Calculated properties

formula; system; method; remark; result
gaseous MoMeCl5; name: pentachloro(methyl)molybdenum; binary-encounter-Bethe (BEB) theory on G0W0 levels//ωB97X-D3(BJ); not checked against measurements; "peak total electron-impact ionization cross section 25.8 Å²; electron energy at the peak of the ionization cross section 68 eV"
gaseous SnMe(NH2)2; name: diamido(methyl)tin; binary-encounter-Bethe (BEB) theory on Hartree-Fock orbitals with an ωB97M-V threshold; this method missed its lab check; peak total electron-impact ionization cross section 12.2 Å²
gaseous SiH(NHtBu)2; name: bis(tert-butylamido)hydridosilicon; binary-encounter-Bethe (BEB) theory on Hartree-Fock orbitals with an ωB97M-V threshold; this method missed its lab check; peak total electron-impact ionization cross section 28.9 Å²
gaseous MnCp(CO)(NH3); name: ammine(carbonyl)(cyclopentadienyl)manganese; binary-encounter-Bethe (BEB) theory on Hartree-Fock orbitals with an ωB97M-V threshold; "not checked against measurements; a ground state's spin is unsure"; "peak total electron-impact ionization cross section 20.4 Å²; electron energy at the peak of the ionization cross section 81 eV"
gaseous W(CO)4(N2); name: tetracarbonyl(dinitrogen)tungsten; binary-encounter-Bethe (BEB) theory on G0W0 levels//ωB97X-D3(BJ); not checked against measurements; "peak total electron-impact ionization cross section 21.5 Å²; electron energy at the peak of the ionization cross section 84 eV"
gaseous PCl3; name: phosphorus trichloride; binary-encounter-Bethe (BEB) theory on G0W0 levels//ωB97X-D3(BJ); this method missed its lab check; peak total electron-impact ionization cross section 13.4 Å²
gaseous GaCl2(OtBu); name: (tert-butoxo)dichlorogallium; binary-encounter-Bethe (BEB) theory on Hartree-Fock orbitals with an ωB97M-V threshold; this method missed its lab check; peak total electron-impact ionization cross section 20.1 Å²
gaseous AsH(NEt2)2; name: bis(diethylamino)arsine; binary-encounter-Bethe (BEB) theory on Hartree-Fock orbitals with an ωB97M-V threshold; this method missed its lab check; peak total electron-impact ionization cross section 29.7 Å²